First-principles data

Compound & Symmetry & Case & Theory & Remark & Result \\
\hline
anatase TiO2 & - & Cr replacing Ti (Cr_Ti), μ_tot(q = +3) = 1 μB, μ_tot(q = +2) = 2 μB & DD-r²SCAN & the same atoms are lower as another defect; the spin is unsure; the carrier changes its orbital on the way; such barriers missed their lab check, and real ones can be far lower & electron capture barrier from Marcus theory (initial charge state +3) 1.12 eV \\
β-Ga2O3 & C2/m, monoclinic & As replacing Ga (As_Ga), Ga site with 4 O ligands, mean bond length 1.84 Å, net spin moment 0 μB when the charge is +2 and 1 μB when it is +1 & hybrid DFT (HSE06) & one charge is never the lowest (negative U); the host also self-traps holes; from an extrapolated curve; such barriers missed their lab check, and real ones can be far lower & Marcus barrier for hole capture in charge state +1 0.37 eV \\
4H-SiC & P6_3mc, hexagonal & Al replacing C (Al_C), at the k site of C, total magnetic moment 2 μ_B for q = +3 and 1 μ_B for q = +2 & hybrid DFT (HSE06) & the spin is unsure; the same atoms are lower as another defect; such barriers missed their lab check, and real ones can be far lower & electron capture barrier from Marcus theory (initial charge state +3) 2.31 eV; classical barrier for hole capture at charge state +2 (configuration-coordinate diagram) 0.03 eV; Marcus barrier for hole capture in charge state +2 0.02 eV \\
monoclinic HfO2 & - & Si–vacancy complex (Si_Hf–V_O), O site with 3 Hf ligands, mean bond length 2.08 Å, net spin moment 0 μB when the charge is +2 and 1 μB when it is +1 & DD-r²SCAN & one charge is never the lowest (negative U); such barriers missed their lab check, and real ones can be far lower & electron capture barrier from Marcus theory (initial charge state +2) 0.04 eV \\
hexagonal La2O3 & - & Ge replacing La (Ge_La), μ_tot(q = +1) = 0 μB, μ_tot(q = 0) = 1 μB & HISS & one charge is never the lowest (negative U); the carrier changes its orbital on the way; the host also self-traps holes; from an extrapolated curve; such barriers missed their lab check, and real ones can be far lower & Marcus barrier for hole capture in charge state 0 0.84 eV \\
diamond cubic Si & Fd-3m & Zn on Si's site next to interstitial Co, net spin 1 μB at charge 0 and 2 μB at charge -1 & DFT (r2SCAN) & the spin is unsure; such barriers missed their lab check, and real ones can be far lower & electron capture barrier from Marcus theory (initial charge state 0) 1.14 eV \\
wurtzite GaN & P6_3mc, hexagonal & S–vacancy complex (S_N–V_Ga), μ_tot(q = 0) = 2 μB, μ_tot(q = -1) = 1 μB & hybrid DFT (HSE06) & such barriers missed their lab check, and real ones can be far lower & electron capture barrier from Marcus theory (initial charge state 0) 0.50 eV; Marcus barrier for hole capture in charge state -1 0.34 eV \\